First-principles data

Crystal & Symmetry & Theory & Formation energy from the elements [eV atom⁻¹] \\
\hline
monoclinic Mn3GeP4 & Cm & r²SCAN & -0.23 \\